Computed values

crystal & space group & system & functional & remark & result \\
\hline
PbCdO3 & Pnma & holes & r2SCAN + SOC & The undoped crystal's own electrons and holes change the coefficient by 10 μV/K or more up to 10¹⁹ per cm³ at 300 K, up to 10²⁰ at 600 K and up to 10²¹ at 900 K, and the second set's often at heavier doping and lower temperature too. Those values, of which some even have their sign reversed, hang on the gap, and on giving electrons and holes the same relaxation time. r2SCAN usually makes a gap too narrow. HSE06 gives these bands a gap of 0.80 eV & S (300 K, doping 1e+18 cm⁻³) -216 μV/K; S (300 K, doping 1e+19 cm⁻³) 385 μV/K; S (300 K, doping 1e+20 cm⁻³) 376 μV/K; S (300 K, doping 1e+21 cm⁻³) 202 μV/K \\
SrV2O4 & Pmmn & - & r2SCAN+U & has imaginary modes; without LO-TO splitting & highest Γ-point phonon frequency 646 cm⁻¹ \\